Simulation summary

Q: What does r2SCAN give for a pair made of a substitutional N dopant and a substitutional N dopant in c-Si (most stable geometry for each charge state)?
A: The lowest eigenvalue of the elastic dipole tensor in charge state 0 (positive for lattice expansion) is -34.7 eV, the intermediate eigenvalue of the elastic dipole tensor in charge state 0 (positive for lattice expansion) is -34.7 eV and the highest principal component of the elastic dipole tensor, P_max (charge state 0, positive for expansion of the host) is -2.3 eV.

Q: What does RPBE on rescaled r²SCAN geometries give for a freestanding (001) thin film (t = 1.7 nm) of TiSi2 [Fddd] (short axis a, long axis c, 8 layers of atoms, ordered N adsorption on the top surface only, areal density 5.1 at./nm², temperature 300 K, transport direction [1-10]) (remark: not checked against measurements; functionals differ widely on its moments)?
A: The ballistic conductance per unit width is 9.87 G₀/nm, the ballistic conductance per unit area is 0.444 ×10¹⁵ S/m², the ballistic conductance per area normalized to the bulk value is 0.724, the fraction of bulk conductivity at the same constant scattering time is 0.446 and the ballistic conductance normalized to the clean-film value in the same crystallographic direction is 0.940.

Task: estimate the PBEsol ΔSCF on r²SCAN+rVV10 geometries result for a Si atom (bonded to 3 H and N; one of 3 alike) of intact adsorbed trisilylamine on Ir(111) with one fcc-bound O atom per four top-layer Ir atoms (2×2 periodicity) (θ = 0.98 nm⁻²) (remark: not checked against measurements; at best metastable, as a reacted form is lower).
Answer: chemical shift of the silicon 2p3/2 binding energy relative to silicon bound to 3 H and N in SiH3(NSi2H6) vapour, after adding the work function that the surface has before adsorption -0.88 eV

Task: estimate the HSE06 result for Si-site Ca in 4H-SiC (4H, Si(k) site, q = -2) (remark: from a small supercell, whose images affect the defect strongly).
Answer: nearest-neighbor Ca–C distance (3 C atoms) 2.20 Å, stretching force constant between calcium and each of its 3 nearest carbon atoms 10.6 eV/Å², separation between calcium and its 4th closest neighboring carbon atom 2.24 Å and spring constant along the line from calcium to the 4th closest carbon atom 9.2 eV/Å²

Task: estimate the harmonic transition-state theory on optB88-vdW//rev-vdW-DF2 result for H–N bond cleavage in adsorbed NH on Ru(0001), leaving H* and N* (remark: the same calculation in rev-vdW-DF2 missed its lab check on barriers).
Answer: decadic logarithm of the forward rate coefficient in s⁻¹ at 200 °C 2.9, decadic logarithm of the forward rate coefficient in s⁻¹ at 300 °C 4.7, decadic logarithm of the forward rate coefficient in s⁻¹ at 400 °C 6.0 and base-10 logarithm of the per-site reverse rate constant in s⁻¹ at 300 °C and unit coverages 2.5

Q: What does PBEsol ΔSCF on r²SCAN+rVV10 geometries give for an N atom (in C10H24N3W; bonded to C and W; one of 2 alike) of the adsorbed product of the step N-H* + W(NtBu)2(NMe2)2 → N-W(NtBu)2(NMe2)* + HNMe2 on (0001) face of beta-Si3N4 bearing 6.0 NH2 and 6.0 NH species per square nanometre (θ = 0.67 nm⁻²) (remark: not checked against measurements; the product may have lower forms)?
A: The core-level N 1s binding-energy shift (relative to N bonded to C and W in gaseous W(NtBu)2(NMe2)2) is -0.98 eV.

Task: estimate the PBE0-D3(BJ)//ωB97X-D3(BJ) result for gaseous GaCl(NH2) (name: amidochlorogallium) (remark: not checked against measurements).
Answer: VIE 8.76 eV, adiabatic IP 7.47 eV, VEA 1.62 eV, adiabatic electron affinity 2.19 eV and vertical detachment energy (VDE) of the anion 2.76 eV

Q: What does HSE06-D3(BJ)//r²SCAN+rVV10 give for the etch step (*O)3Si(CH3) + HF(g) + NH3(g) → (*O)3SiF + CH4(g) + NH3(g) (HF replacing CH3, with NH3 as the proton's relay) on a-SiO2 surface at a coverage of 4.1 Si-CH3 nm⁻² (at the Si atom initially coordinated to three O at 1.61, 1.64 and 1.66 Å and one C at 1.84 Å, breaking the 1.84 Å bond, 1.45 nm² supercell) (remark: r2SCAN+rVV10 missed its lab check on barriers; a higher saddle may lie on the way; may include the release of crowding strain; one patch of a glass that a learned potential made; one site of one small amorphous model; the saddle covers only a later part of the step; the saddle covers only part of the step)?
A: The reverse barrier from the adsorbed products is 2.63 eV.

Task: estimate the r2SCAN result for Al on In's site next to interstitial H in bixbyite In2O3 [Ia-3] (charge +1, C1 symmetry, local vibrational mode: the highest of 4, mainly a stretch of O-H) (remark: rough, as the stretch pulls hard on its neighbours).
Answer: harmonic vibrational frequency 3423 cm-1, harmonic vibrational frequency of the deuterated defect (H → D) 2491 cm-1 and harmonic frequency ω with an O atom 0.98 Å away from the defect's H labeled as ¹⁸O instead of ¹⁶O 3412 cm-1

Q: What does scalar-relativistic Hartree-Fock give for an isolated neutral Al–Ag atom pair (spin-polarized (unrestricted), lowest state found) (remark: unlike r2SCAN's)?
A: The excess of α over β electrons at an interatomic distance of 0.5 Å is 2, the excess of α over β electrons at an interatomic distance of 0.7 Å is 2, the excess of α over β electrons at an interatomic distance of 1.5 Å is 2, the excess of α over β electrons at an interatomic distance of 1.6 Å is 2 and the excess of α over β electrons at an interatomic distance of 1.8 Å is 2.

Task: estimate the ωB97M-V//ωB97X-D3(BJ) result for electron-impact cracking of TeHI gas to TeI⁺ + H + 2e⁻ (remark: not checked against measurements).
Answer: thermochemical threshold E_th(0 K) 10.98 eV

Q: What does r²SCAN+rVV10 give for a freestanding (011)-oriented ZrO2 thin film 8 cation layers thick, cut from the ferroelectric orthorhombic Pca2_1 phase (polar c direction, ε_∥ = +3% (biaxial), both faces bare, their signs taken from the polarization as cut) (remark: not checked against measurements; the film left that phase as it relaxed, and what it became depends on the search)?
A: The ⟨q_Bader⟩ of cations in cation layer 7 (numbered from the surface that P points to) is 2.64 e and the ⟨q_Bader⟩ of cations in cation layer 8 (numbered from the surface that P points to) is 2.62 e.